## tetragonal cerium lead hydride Ce₂PbH₂ in I4/mmm
r2SCAN meta-GGA results
states at the Fermi level per eV per atom of its element (Ce 5d): 0.19
states at the Fermi level per eV per atom of its element (Ce 4f): 0.28
states at the Fermi level per eV per atom of its element (Pb 6s): 0.007
states at the Fermi level per eV per atom of its element (Pb 6p): 0.19
states at the Fermi level per eV per atom of its element (H 1s): 0.005

## monoclinic Hf₄Fe₂Ga₅ intermetallic in P2/m
r2SCAN meta-GGA results
states at the Fermi level per eV per atom of its element (Hf 5d): 0.57
states at the Fermi level per eV per atom of its element (Fe 3d): 0.69
states at the Fermi level per eV per atom of its element (Ga 4s): 0.025
states at the Fermi level per eV per atom of its element (Ga 4p): 0.27